Calculated properties

When the band of the O-H stretch of hydrogen-bonded OH bonded to Si (the lower in wavenumber of 2 such; one mode per cell) at the reacting site after the step Mg-O-H* + Hf(NMe2)4 → Mg-O-Hf(NMe2)3* + HNMe2 (earlier: MgCp2 binds at O-H and loses Cp as CpH, then H2O replaces the grafted group's Cp with OH, releasing CpH) on SiO2(101) (α-cristobalite, 4.9 single silanols/nm²) (slab model with a cell area of 1.6 nm²) is calculated with rev-vdW-DF2 (remark: not checked against measurements; the product may have lower forms), the surface-normal component of the infrared intensity per cell is 1000 km/mol.
When the (111) surface of CoSi2, terminated by a Si-Co-Si trilayer and initially bare, after adsorbing 8.2 Cl per square nanometre (in-plane supercell area: 1.10 nm2) is calculated with r²SCAN+rVV10, the no. of broken back bonds (whole cell) is 0.
When the band of the N-H stretch of weakly hydrogen-bonded NH bonded to two Si (the higher in wavenumber of 2 such; one mode per cell) at the reacting site before the step N-HfCl3* + NH3 → N-HfCl2(NH2)* + HCl (earlier: HfCl4 binds at N-H and loses Cl as HCl) on β-Si3N4(0001) with 6.0 NH2 and 6.0 NH per nm² (1.5 nm² cell) is calculated with DFT-PBEsol, the average length of the stretching bonds is 1.026 Å.
When gaseous GaHF2 (name: difluorohydridogallium) is calculated with binary-encounter-Bethe (BEB) theory on G0W0 levels//ωB97X-D3(BJ) (remark: not checked against measurements), the 15 eV total electron ionisation (EI) cross-section is 0.0893 Å², the 20 eV total electron ionisation (EI) cross-section is 1.04 Å², the 30 eV total electron ionisation (EI) cross-section is 2.67 Å², the 50 eV total electron ionisation (EI) cross-section is 4.47 Å², the 70 eV total electron ionisation (EI) cross-section is 5.23 Å² and the 100 eV total electron ionisation (EI) cross-section is 5.58 Å².
We ran rev-vdW-DF2 on an ordered monolayer of the phosphonic acid C10H6F17O3P (R-PO(OH)2 → RPO3* + H2, R = 1H,1H,2H,2H-perfluorodecyl) on unmodified aluminum (111) (molecular coverage 2.42 nm⁻², 1 per periodic cell) (remark: not checked against measurements) and found that its φ (uncoated substrate) is 4.27 eV.
We ran optB88-vdW//rev-vdW-DF2 on Si2H6* → SiH3SiH2* + H*, Ni/Si-terminated NiSi(111), 0.6 iPr-dad nm⁻² precoverage (1.54 nm² cell, iPr-dad: 1,4-diisopropyl-1,4-diazabutadiene) (remark: the same calculation in rev-vdW-DF2 missed its lab check on clean surfaces' barriers) and found that its activation energy of the reverse reaction from the separately adsorbed products is 1.51 eV and its TS energy vs. gas-phase reactant is -0.32 eV.
When an O atom (neighbours Zn at 2.01 Å (which has 3 O), In at 2.12 Å (5 O), In at 2.15 Å (6 O), In at 2.30 Å (6 O); 2.71 Å from the defect) at an O vacancy (charge 0; the missing O was bonded to 2 In, 1 Ga and 1 Zn; nearest metals Zn at 1.6 Å, Ga at 1.7 Å, In at 2.4 Å, In at 2.6 Å and In at 3.5 Å) in amorphous In-Ga-Zn-O (In:Ga:Zn = 2:3:1) is calculated with DFT-r2SCAN (remark: such values missed their lab check; a learned potential made the glass), the ¹⁷O QCC (C_Q) is 2.50 MHz and the electric-field-gradient (EFG) asymmetry η is 0.75.
We ran r²SCAN+rVV10//rev-vdW-DF2 on the reaction Ni(Me-amd)2* → Ni(Me-amd)* + Me-amd* on Al/Ni-terminated NiAl(110) precovered with 21.9 Ni per nm² (1.64 nm² cell, Me-amd: N,N'-dimethylacetamidinate) (remark: the same calculation in rev-vdW-DF2 missed its lab check on clean surfaces' barriers; may include the slab's own magnetism; DFT didn't follow the whole path; it binds differently on the clean surface) and found that its ΔΔE_TS (covered − clean, each vs. gas phase) is -1.81 eV.
We ran r²SCAN molecular dynamics on the recoil ejection of O from the surface of initially bare cubic TaN(100), then modified (N replaced by O: 5.2 per nm²) (one trajectory with 9.127 eV imparted along the outward normal to the topmost atom, O, held to the surface by 2 O-Ta bonds, 0.77 nm² surface cell at 0 K) and found that its potential energy gain after 5.32 fs is 1.96 eV, its potential energy gain after 11.77 fs is 4.85 eV, its potential energy gain after 20.36 fs is 6.37 eV, its potential energy gain after 29.19 fs is 6.98 eV, its potential energy gain after 43.96 fs is 7.56 eV and its potential energy gain after 58.46 fs is 7.68 eV.
We ran r²SCAN ΔSCF on an O atom (neighbours Ga at 1.95 Å (which has 5 O), In at 2.10 Å (5 O), Zn at 2.13 Å (4 O), Zn at 2.13 Å (4 O); 3.1 Å from the defect) at an O vacancy holding one H (charge +1; as H on metal; the missing O was bonded to 3 In and 1 Zn; nearest metals In at 2.2 Å, In at 2.5 Å, Zn at 2.5 Å, In at 2.5 Å and In at 3.0 Å) in amorphous In-Ga-Zn-O (In:Ga:Zn = 1:3:6) (remark: not checked against measurements; a learned potential made the glass; without the cell's charged background, about 0.2 eV higher per unit of positive charge) and found that its O 1s XPS binding energy shift vs. the mean over O atoms in the defect-free film is 0.26 eV.
When the reaction Ti(CH3C(CH3)O)* → Ti* + CH3C(CH3)O* on Si/Ti-terminated Ti5Si3(0001) is calculated with optB88-vdW//rev-vdW-DF2 (remark: this method puts whole depositions too far uphill; the program warned about an electronic state), the energy of reaction with all species adsorbed separately is 0.02 eV.
We ran HSE06 on r²SCAN geometries on an O atom (bonded to 1 In, 1 Ga and 1 Zn at 1.88 to 2.14 Å) in amorphous In-Ga-Zn oxide (In:Ga:Zn = 5:1:3) (defect-free, quenched sample 5) (remark: such values missed their lab check; a learned potential made the glass) and found that its ¹⁷O QCC (C_Q) is 3.71 MHz.
When the Zn–Si complex (Zn_Al–Si_Al) in wurtzite AlN (charge +1, spin 1/2, about C1 symmetry, nucleus: Al with 4 N at 1.87 to 1.90 Å, 1.9 Å from the atom with the most spin) is calculated with r²SCAN on HSE06 geometries (remark: the isotropic part lacks core polarization), the ²⁷Al isotropic hyperfine coupling constant is -21.2 MHz and the ²⁷Al dipolar hyperfine coupling b (A∥ = a_iso + 2b) is 0.69 MHz.
When an interstitial Co atom (Co_i) in zinc-blende BP (F-43m) (charge state +1, 2 unpaired electrons, free-carrier scattering neglected, defect concentration 1 × 10²⁰ cm⁻³) is calculated with HSE06 (partly with r²SCAN force constants) + T-matrix and Boltzmann transport (remark: the same calculation in r2SCAN missed its lab check on dopants that give free carriers; leaves out scattering by the defect's spin or reorientation; from a small supercell, whose images affect the defect strongly), the phonon heat conductivity at a temperature of 200 K is 300 W/mK, the phonon heat conductivity at a temperature of 400 K is 145 W/mK and the phonon heat conductivity at a temperature of 600 K is 103 W/mK.
When the reaction O-H* + SiH3(NiPr2) → O-SiH3* + HNiPr2 (first ligand exchange) on OH-covered a-Al2O3 with 7.2 OH nm⁻² (1.11 nm² simulation cell) is calculated with RPBE//r²SCAN+rVV10 (remark: r2SCAN+rVV10 missed its lab check on barriers; one patch of a glass that a learned potential made), the Ea from the adsorbed state is 0.52 eV, the relative energy of the transition state (zero = separated reactants) is 0.89 eV, the activation energy of the reverse reaction starting from the adsorbed products is 0.68 eV and the effective energy barrier including the desorption step (largest climb from any state to any later state) is 0.89 eV.
When the gas-phase dissociative electron attachment e⁻ + Sc(vinyl)3 → Sc(vinyl)2 + C2H3⁻ is calculated with ωB97M-V//ωB97X-D3(BJ) (remark: not checked against measurements), the reaction threshold energy from thermochemistry at 0 K is 2.90 eV.
When Ta at the fcc Rh Σ9 (221)[1-10] symmetric tilt GB (substitutional at the most open Rh site, one solute per 0.87 nm²) is calculated with DFT-r2SCAN (remark: this method missed its lab check), the impurity segregation energy with respect to the substitutional position in bulk Rh (negative = attractive) is 0.06 eV.
When the H–H complex (H_i–H_i) in alpha-quartz GeO2 (charge +1, spin 1/2, about C1 symmetry, nucleus: O with 2 Ge at 1.75 to 1.79 Å, 1.79 Å from the atom with the most spin) is calculated with PBEsol on HSE06 geometries (remark: this charge is never the stable one), the ¹⁷O isotropic hyperfine coupling constant is -53.2 MHz, the anisotropic ¹⁷O hyperfine coupling constant b (A∥ = a + 2b) is -30.6 MHz, the eQV_zz/h at the ¹⁷O nucleus is 6.35 MHz and the N↑ − N↓ in the atom's Voronoi cell is 0.182 electrons.
We ran DFT-HSE06 on a substitutional vanadium impurity in diamond (C) (charge -1, spin 1, about Td symmetry, nucleus: V with 12 C at 1.82 to 2.57 Å, part of the defect and with the most spin) (remark: transition-metal guests' couplings missed their lab check; the orbital term is left out, and may be large) and found that its ⁵¹V anisotropic hyperfine coupling constant b (A∥ = A_iso + 2b) is 0.00 MHz.
We ran harmonic transition-state theory on optB88-vdW//rev-vdW-DF2 on the reaction CH3OH* → CH3* + OH* on Ru(0001) precovered with 1.3 cod per nm² (1.59 nm² cell, cod: 1,5-cyclooctadiene) (remark: the same calculation in rev-vdW-DF2 missed its lab check on clean surfaces' barriers) and found that its base-10 logarithm of the forward reaction rate constant in s⁻¹ at 200 °C is -2.0, its base-10 logarithm of the forward reaction rate constant in s⁻¹ at 300 °C is 0.7, its base-10 logarithm of the forward reaction rate constant in s⁻¹ at 400 °C is 2.7, its 300 °C reverse rate constant per site at unit coverages, log10(k/s⁻¹) is -4.5 and its log10 of the unblocked reaction probability per gas-surface encounter at 300 °C (no blocking by the layer) is -9.9.
We ran PBEsol on r²SCAN geometries on an extra molybdenum atom in sp² amorphous BN (mean over the most stable site of each cell) (remark: not checked against measurements; the glass is a bond-switching model; this method may prefer other sites) and found that its (+2/+1) level relative to the valence band maximum is 0.35 eV.
We ran HSE06 on r²SCAN geometries on an O atom (bonded to 4 Zn; 3.33 Å from the defect) at an O vacancy holding one H (charge -1; as H on metal; the missing O was bonded to 3 In and 1 Zn; nearest metals Zn at 1.8 Å, In at 1.9 Å, Zn at 2.0 Å, In at 2.8 Å and In at 3.7 Å) in amorphous oxide of In and Zn in the atomic ratio 1:3 (remark: such values missed their lab check; a learned potential made the glass; it may ionize in a larger cell; metals trap two of the electrons, and in HSE06 such forms are almost never as stable as charge +1; includes a lasting rearrangement of the glass) and found that its ¹⁷O QCC (C_Q) is -2.11 MHz.
We ran DFT-r2SCAN on an O atom (bonded to 2 In and 2 Zn; 3.14 Å from the defect) at an O vacancy holding one H (charge +1; as H on metal; the missing O was bonded to 4 In; nearest metals In at 1.9 Å, In at 2.1 Å, In at 2.4 Å, In at 2.6 Å and In at 3.3 Å) in amorphous oxide of In and Zn in the atomic ratio 2:1 (remark: such values missed their lab check; a learned potential made the glass) and found that its ¹⁷O QCC (C_Q) is 2.33 MHz and its electric-field-gradient (EFG) asymmetry η is 0.73.
When an O atom (neighbours Zn at 1.97 Å (which has 4 O), In at 2.09 Å (4 O), In at 2.16 Å (6 O), Zn at 2.23 Å (4 O); 2.84 Å from the defect) at an O vacancy (charge 0; the missing O was bonded to 3 In; nearest metals In at 2.0 Å, In at 2.3 Å, In at 2.6 Å, Zn at 3.2 Å and Zn at 3.3 Å) in amorphous oxide of In and Zn in the atomic ratio 1:1 (1 eV broadening, energies calibrated against the measured ZnO peak) is calculated with LAK with a full core hole on r²SCAN geometries (remark: such values missed their lab check; a learned potential made the glass; it may ionize in a larger cell), the O K-edge onset energy (σ = 0.25 Mb) is 531.15 eV, the centre of gravity of the oxygen K-edge X-ray absorption spectrum over 528–548 eV is 538.45 eV, the photon energy of the 1st of 4 absorption maxima at the oxygen K edge is 534.4 eV, the O K-edge absorption peak energy (2nd of 4 peaks) is 540.3 eV, the E_peak (O K-edge absorption, peak 3 of 4) is 544.4 eV and the energy of the 4th of 4 peaks in the oxygen K-edge X-ray absorption spectrum is 547.1 eV.
When the protonolysis reaction SiF4(g) + H2O2(g) → SiF3OOH(g) + HF(g) is calculated with PW6B95-D3(BJ)//ωB97X-D3(BJ), the molar reaction enthalpy ΔrH at T = 298 K is 52.8 kJ mol⁻¹.
We ran r²SCAN molecular dynamics on the recoil ejection of B from the surface of unsupported monolayer h-BN (θ = 25° from the outward normal, φ random over open azimuths, highest atom B with 3 B-N surface bonds, 4.06 nm² cell, T = 0 K) (remark: from the kinematics of one elastic head-on hit from behind, so not a sputtering threshold) and found that its incident He ion energy Ei at which T_max reaches the recoil threshold is 26.2 eV, its incident Ne ion energy Ei at which T_max reaches the recoil threshold is 22.7 eV, its incident Ar ion energy Ei at which T_max reaches the recoil threshold is 30.8 eV, its incident Kr ion energy Ei at which T_max reaches the recoil threshold is 51.0 eV, its incident Xe ion energy Ei at which T_max reaches the recoil threshold is 73.5 eV and its minimum electron kinetic energy needed to reach the recoil threshold is 93.3 keV.
When gaseous MoH2F2 (name: difluorodihydridomolybdenum) is calculated with binary-encounter-Bethe (BEB) theory on G0W0 levels//ωB97X-D3(BJ) (remark: not checked against measurements; a ground state's spin is unsure), the electron collisional ionisation rate coefficient in a Maxwellian plasma with kT_e = 2 eV is 1.4e-16 m³/s, the electron collisional ionisation rate coefficient in a Maxwellian plasma with kT_e = 3 eV is 1.3e-15 m³/s, the electron collisional ionisation rate coefficient in a Maxwellian plasma with kT_e = 5 eV is 9e-15 m³/s and the electron collisional ionisation rate coefficient in a Maxwellian plasma with kT_e = 10 eV is 5e-14 m³/s.
When an O atom (neighbours Ga at 1.88 Å (which has 4 O), Ga at 1.91 Å (5 O), Ga at 2.07 Å (5 O)) in amorphous oxide of In and Ga in the atomic ratio 1:5 (no defects, quench #3) is calculated with HSE06 ΔSCF on r²SCAN geometries (remark: not checked against measurements; a learned potential made the glass), the O 1s XPS binding energy shift vs. the mean over O atoms in the defect-free film is -0.10 eV.
We ran r²SCAN on HSE06 geometries on N on C's site next to Si on C's site in 4H-SiC (P63mc) (4H polytype, charge 0, spin 1/2, on the hexagonal site of C and the quasi-cubic site of C, about Cs symmetry, nucleus: Si with 4 C at 1.88 Å, 4.92 Å from the atom with the most spin) (remark: this charge is never the stable one) and found that its N↑ − N↓ in the atom's Voronoi cell is 0.005 electrons.
When the CH3–O bond-breaking step CH3O* → CH3* + O* on Al-terminated D023-ZrAl3(110) is calculated with r²SCAN+rVV10//rev-vdW-DF2 (remark: the same calculation in rev-vdW-DF2 missed its lab check), the barrier height from the adsorbed reactant to the transition state is 1.40 eV.
When an intact O site in the near-interface region of HfO2 on Si(001) (1.2 Å into the amorphous HfO2 from interface 2, the lower (001) face of Si against HfO2, total charge +1, reaction: H in a bond of the channel → H on the interface's O) is calculated with HSE06 + transition-state theory with a kT/h prefactor (remark: one path at one site in one model; not checked against measurements), the log10 k_−1 (k_−1 in s⁻¹, reverse step, ZPE-corrected) at 125 °C is -8.8 and the log10 k_−1 (k_−1 in s⁻¹, reverse step, ZPE-corrected) at 400 °C is 0.3.
We ran r²SCAN+rVV10 on Ni on the Zn site (Ni_Zn) in ordered Mg0.5Zn0.5Se (P-4m2) (ordered alloy) and found that its Bader charge of the Ni atom in charge state +1 is 0.74 e, its Bader charge of the Ni atom in charge state 0 is 0.75 e and its Bader charge of the Ni atom in charge state -1 is 0.45 e.